Computed values

Within r2SCAN, Hf₃Pd₁₂In in P4/mmm, tetragonal is found to have a shortest Hf–Pd distance of 2.75 Å, a closest Pd–Pd contact distance of 2.80 Å and a shortest Pd–In distance of 2.82 Å.